Computed values

* orthorhombic Ti2V2Al3 (space group No. 65): DFT-r2SCAN imaginary part of the dielectric constant due to interband transitions at 3 eV 16, imaginary part of the dielectric constant due to interband transitions at 5 eV 8.3
* orthorhombic MgNi6Zn6 (space group No. 71): DFT-r2SCAN imaginary part of the dielectric constant due to interband transitions at 0.5 eV 46, imaginary part of the dielectric constant due to interband transitions at 0.75 eV 44, imaginary part of the dielectric constant due to interband transitions at 1 eV 51, imaginary part of the dielectric constant due to interband transitions at 1.25 eV 41, imaginary part of the dielectric constant due to interband transitions at 1.5 eV 27, imaginary part of the dielectric constant due to interband transitions at 2 eV 13
* Ca3Ir4Al7 (space group C2/m): DFT-r2SCAN imaginary part of the dielectric constant due to interband transitions at 0.5 eV 77, imaginary part of the dielectric constant due to interband transitions at 0.75 eV 55, imaginary part of the dielectric constant due to interband transitions at 1 eV 42, imaginary part of the dielectric constant due to interband transitions at 1.25 eV 28, imaginary part of the dielectric constant due to interband transitions at 1.5 eV 24, imaginary part of the dielectric constant due to interband transitions at 2 eV 17
* orthorhombic Sc2Co2Sn (space group No. 65): DFT-r2SCAN imaginary part of the dielectric constant due to interband transitions at 0.5 eV 36, imaginary part of the dielectric constant due to interband transitions at 0.75 eV 30, imaginary part of the dielectric constant due to interband transitions at 1 eV 23, imaginary part of the dielectric constant due to interband transitions at 1.25 eV 20, imaginary part of the dielectric constant due to interband transitions at 1.5 eV 21, imaginary part of the dielectric constant due to interband transitions at 2 eV 20
* tetragonal Pd5CuAs (space group No. 123): DFT-r2SCAN imaginary part of the dielectric constant due to interband transitions at 3 eV 12, imaginary part of the dielectric constant due to interband transitions at 5 eV 4.8
* BaAuSb (space group P-6m2): r2SCAN+rVV10 imaginary part of the dielectric constant due to interband transitions at 3 eV 8.2, imaginary part of the dielectric constant due to interband transitions at 5 eV 6.9
* orthorhombic Ca7Ag3N2 (space group No. 65): DFT-r2SCAN imaginary part of the dielectric constant due to interband transitions at 0.5 eV 48, imaginary part of the dielectric constant due to interband transitions at 0.75 eV 22, imaginary part of the dielectric constant due to interband transitions at 1 eV 6.1, imaginary part of the dielectric constant due to interband transitions at 1.25 eV 3.4, imaginary part of the dielectric constant due to interband transitions at 1.5 eV 3.1, imaginary part of the dielectric constant due to interband transitions at 2 eV 5.5
* tetragonal LaZnGa2Al (space group No. 119): DFT-r2SCAN imaginary part of the dielectric constant due to interband transitions at 0.5 eV 62, imaginary part of the dielectric constant due to interband transitions at 0.75 eV 34, imaginary part of the dielectric constant due to interband transitions at 1 eV 36, imaginary part of the dielectric constant due to interband transitions at 1.25 eV 38, imaginary part of the dielectric constant due to interband transitions at 1.5 eV 28, imaginary part of the dielectric constant due to interband transitions at 2 eV 25
* monoclinic Y6AsP2S3 (space group No. 12): DFT-r2SCAN imaginary part of the dielectric constant due to interband transitions at 3 eV 5.1, imaginary part of the dielectric constant due to interband transitions at 5 eV 7.3
* orthorhombic TaRhB2 (space group No. 62): DFT-r2SCAN imaginary part of the dielectric constant due to interband transitions at 0.5 eV 62, imaginary part of the dielectric constant due to interband transitions at 0.75 eV 57, imaginary part of the dielectric constant due to interband transitions at 1 eV 47, imaginary part of the dielectric constant due to interband transitions at 1.25 eV 32, imaginary part of the dielectric constant due to interband transitions at 1.5 eV 26, imaginary part of the dielectric constant due to interband transitions at 2 eV 28
* FeNiP (space group P4/nmm): DFT-r2SCAN imaginary part of the dielectric constant due to interband transitions at 0.5 eV 30, imaginary part of the dielectric constant due to interband transitions at 0.75 eV 27, imaginary part of the dielectric constant due to interband transitions at 1 eV 32, imaginary part of the dielectric constant due to interband transitions at 1.25 eV 47, imaginary part of the dielectric constant due to interband transitions at 1.5 eV 40, imaginary part of the dielectric constant due to interband transitions at 2 eV 22
* orthorhombic CaY3Pt2 (space group No. 26): DFT-r2SCAN imaginary part of the dielectric constant due to interband transitions at 3 eV 6.1, imaginary part of the dielectric constant due to interband transitions at 5 eV 9.6
* orthorhombic Ca3Ag2Ga9 (space group No. 71): DFT-r2SCAN imaginary part of the dielectric constant due to interband transitions at 3 eV 18, imaginary part of the dielectric constant due to interband transitions at 5 eV 5.1
* orthorhombic Ca4Pd3Ga (space group No. 25): DFT-r2SCAN imaginary part of the dielectric constant due to interband transitions at 0.5 eV 66, imaginary part of the dielectric constant due to interband transitions at 0.75 eV 47, imaginary part of the dielectric constant due to interband transitions at 1 eV 28, imaginary part of the dielectric constant due to interband transitions at 1.25 eV 20, imaginary part of the dielectric constant due to interband transitions at 1.5 eV 19, imaginary part of the dielectric constant due to interband transitions at 2 eV 13
* trigonal YScCu2Sn2 (space group No. 156): DFT-r2SCAN imaginary part of the dielectric constant due to interband transitions at 3 eV 12, imaginary part of the dielectric constant due to interband transitions at 5 eV 11
* monoclinic Zr2Ti3Si4 (space group No. 14): DFT-r2SCAN imaginary part of the dielectric constant due to interband transitions at 3 eV 13, imaginary part of the dielectric constant due to interband transitions at 5 eV 10
* hexagonal La2IrSi3 (space group No. 191): DFT-r2SCAN imaginary part of the dielectric constant due to interband transitions at 3 eV 13, imaginary part of the dielectric constant due to interband transitions at 5 eV 9.6
* CoNiPt6 (space group P4/mmm): DFT-r2SCAN imaginary part of the dielectric constant due to interband transitions at 3 eV 11, imaginary part of the dielectric constant due to interband transitions at 5 eV 5.1
* tetragonal Sc5CSe4 (space group No. 139): DFT-r2SCAN imaginary part of the dielectric constant due to interband transitions at 3 eV 5.0, imaginary part of the dielectric constant due to interband transitions at 5 eV 7.8
* hexagonal LaZn5 (space group No. 191): DFT-r2SCAN imaginary part of the dielectric constant due to interband transitions at 0.5 eV 65, imaginary part of the dielectric constant due to interband transitions at 0.75 eV 33, imaginary part of the dielectric constant due to interband transitions at 1 eV 32, imaginary part of the dielectric constant due to interband transitions at 1.25 eV 33, imaginary part of the dielectric constant due to interband transitions at 1.5 eV 33, imaginary part of the dielectric constant due to interband transitions at 2 eV 28
* cubic TaVFe4 (space group No. 216): DFT-r2SCAN imaginary part of the dielectric constant due to interband transitions at 0.5 eV 79, imaginary part of the dielectric constant due to interband transitions at 0.75 eV 52, imaginary part of the dielectric constant due to interband transitions at 1 eV 39, imaginary part of the dielectric constant due to interband transitions at 1.25 eV 38, imaginary part of the dielectric constant due to interband transitions at 1.5 eV 42, imaginary part of the dielectric constant due to interband transitions at 2 eV 29
* orthorhombic Sr2RhAg (space group No. 38): DFT-r2SCAN imaginary part of the dielectric constant due to interband transitions at 0.5 eV 47, imaginary part of the dielectric constant due to interband transitions at 0.75 eV 41, imaginary part of the dielectric constant due to interband transitions at 1 eV 29, imaginary part of the dielectric constant due to interband transitions at 1.25 eV 20, imaginary part of the dielectric constant due to interband transitions at 1.5 eV 20, imaginary part of the dielectric constant due to interband transitions at 2 eV 15
* hexagonal Zr6CuSb2 (space group No. 189): DFT-r2SCAN imaginary part of the dielectric constant due to interband transitions at 3 eV 12, imaginary part of the dielectric constant due to interband transitions at 5 eV 8.9
* tetragonal Ta4VSi3 (space group No. 140): DFT-r2SCAN imaginary part of the dielectric constant due to interband transitions at 3 eV 16, imaginary part of the dielectric constant due to interband transitions at 5 eV 12